Computed values

Task: estimate the r2SCAN+rVV10 result for the band of the symmetric N-H stretch of NH2 bonded to Si (the lower in wavenumber of 2 such; one mode per cell) at the reacting site after the step N-H* + SiMe3(NMe2) → N-SiMe3* + HNMe2 on amorphous Si3N4 surface terminated with 4.3 NH2 and 4.3 NH groups per nm² (simulation cell of 1.2 nm²) (remark: such values missed their lab check in r2SCAN+rVV10; one small patch, and a learned potential made the glass; the product may have lower forms).
Answer: harmonic frequency 3463 cm-1, 0→1 transition wavenumber (Morse oscillator estimate) 3304 cm-1 and harmonic wavenumber after deuteration (H → D) 2505 cm-1

Task: estimate the r2SCAN+rVV10 result for the band of the Si-H stretch of SiH bonded to three Si (2 modes per cell) beside the reacting site before the step PH3(g) → PH2* + H* (at two bonded surface atoms (bare Si and bare Si)) on Si(110) covered with hydrogen except at the reacting site (simulation cell of 1.3 nm²).
Answer: mean bond distance of the stretching bonds 1.496 Å and Cartesian force constant of the bonded pair projected onto the bond axis 15.7 eV/Å²

Task: estimate the r2SCAN ΔSCF on r2SCAN+rVV10 geometries result for an F atom (bonded to Hf of the surface; F-surface Hf 1.90 Å) of reacted NF3 (split into NO (with O from the slab, with no bond to the surface) and 3 × F (on Hf)) on fluorinated monoclinic HfO2(001) surface with 7.6 bridging F atoms per nm² (coverage = 0.95/nm2) (remark: not checked against measurements; one of several forms of this termination; the surface is metastable, as it has a lower form; other products may be lower).
Answer: F 1s BE shift (reference: F attached to N in NF3 vapor) -5.07 eV, initial-state contribution to the F 1s core-level shift relative to F bonded to N in gas-phase NF3 -3.31 eV and screening contribution to the F 1s binding energy shift with respect to F bound to N in gaseous NF3 -1.76 eV

Q: What does ωB97X-D3(BJ) give for the gas-phase ligand exchange MoH2Cp2 + Al(N(CH3)2)3 → MoH(N(CH3)2)Cp2 + AlH(N(CH3)2)2?
A: The interatomic distance R(Mo-N) of the newly created bond in the first product is 2.06 Å, the MBO(Mo–N) for the new bond in the first product is 0.84, the Hirshfeld charge q(Mo) in the first product is 0.48 e, the length of the newly formed Al–H bond in the second product is 1.58 Å, the Al-H Mayer BO (bond formed, product 2) is 0.98 and the q(Al) (Hirshfeld, second product) is 0.53 e.

Task: estimate the HSE06 result for the La_Al–Y_Al pair in α-alumina (R-3c) (lowest-energy configuration for each charge state) (remark: the supercell may bias an open shell's anisotropy; not checked against measurements).
Answer: minimum eigenvalue of the elastic dipole tensor P(q = +2), electron chemical potential at the VBM (positive for a defect that expands the host) 46.1 eV, intermediate principal component of the defect elastic dipole in charge state +2, Fermi energy at the valence-band maximum, positive for a defect that expands the host 48.6 eV and maximum eigenvalue of the elastic dipole tensor P_ij for q = +2 and E_F = E_VBM (positive = expansive) 55.8 eV

Q: What does r2SCAN+rVV10//rev-vdW-DF2 give for Ru(Me-amd)2(CO)2 adsorbed on Ru(0001) precovered with 13.2 Al per nm² (1.59 nm² cell, Me-amd: N,N'-dimethylacetamidinate) (remark: the same calculation in rev-vdW-DF2 missed its lab check on clean surfaces; the search may have missed a lower arrangement of the layer; the clean surface was searched harder than the layer; it binds differently on the clean surface)?
A: The change in E_ads with respect to the pristine surface (positive = less strongly bound) is 3.22 eV.

Task: estimate the harmonic transition-state theory on optB88-vdW//rev-vdW-DF2 result for Hf(NH2)(HF)F(a) → Hf(NH2)F(a) + HF(a), HfN(100), Hf/N termination (remark: the same calculation in rev-vdW-DF2 missed its lab check on barriers; freeing the products takes more than this barrier; a reactant or product has no intact minimum).
Answer: log10 of the rate constant of the forward reaction in s⁻¹ at 200 °C 10.2, log10 of the rate constant of the forward reaction in s⁻¹ at 300 °C 10.6 and log10 of the rate constant of the forward reaction in s⁻¹ at 400 °C 11.0

Task: estimate the LDA result for Si-doped tetragonal Hf0.75Zr0.25O2 (P42/nmc) with 6.25% of the cation sites substituted (cell and ions relaxed to zero stress, single Hf23Zr7Si2O64 SQS cell) (remark: not checked against measurements; the tetragonal cell is distorted, and is tetragonal only on average).
Answer: computed band gap E_g (counting any defect levels) 4.25 eV

Q: What does RPBE give for a single bismuth adatom at a close-packed step of Au(100)?
A: The energy at the lower step edge relative to the terrace is 0.100 eV.

Q: What does LAK on r2SCAN geometries give for an O atom (bonded to 3 In and 1 Ga; 2.27 Å from the defect) at an O vacancy (charge +2; the missing O was bonded to 2 In and 1 Ga; nearest metals In at 2.0 Å, Ga at 2.1 Å, In at 2.7 Å, Zn at 3.1 Å and Ga at 3.1 Å) in a-In–Ga–Zn–O with cation ratio In:Ga:Zn = 4:1:1 (remark: such values missed their lab check; a learned potential made the glass)?
A: The oxygen-17 quadrupolar coupling C_Q is 2.74 MHz.

Q: What does r2SCAN+rVV10 with HSE06 band edges give for Zn_i in zinc-blende cadmium telluride (F-43m) (using elemental reference phases for the atomic chemical potentials) (remark: a lower state may be missing; not checked against measurements)?
A: The E_form (E_F at midgap) is 1.02 eV and the equilibrium charge state for a mid-gap Fermi level is 2 e.

Task: estimate the GGA-PBEsol result for the band of the O-H stretch of weakly hydrogen-bonded OH bonded to three La (one mode per cell) at the reacting site after the step O-H* + O-HfCl3* → (O)2HfCl2* + HCl (earlier: HfCl4 binds at O-H and loses Cl as HCl) on (0001)-oriented hexagonal La2O3 with a hydroxylated surface (OH coverage: 10.0 nm⁻²) (simulation cell of 1.2 nm²) (remark: such values missed their lab check in r2SCAN+rVV10; one of several forms of this termination; the product may have lower forms).
Answer: harmonic frequency 3656 cm-1